Computed values

Formula	Symmetry	Case	Method	Remark	Formation energy [eV]
Ir<sub>3</sub>Rh<sub>2</sub>	No. 139	neutral Ir vacancy (V<sub>Ir</sub>) (next to 4 Ir and 8 Rh), 25-site supercell, μ_Rh at the Rh-rich limit	MS-B86bl	doubtful: it includes the strain energy of another functional's geometry	1.85
CdZn<sub>2</sub>S<sub>2</sub>Te	No. 156	neutral Cd vacancy (V<sub>Cd</sub>), pure-element reservoirs, 24-atom supercell	HSE06	doubtful: it includes the strain energy of another functional's geometry	3.85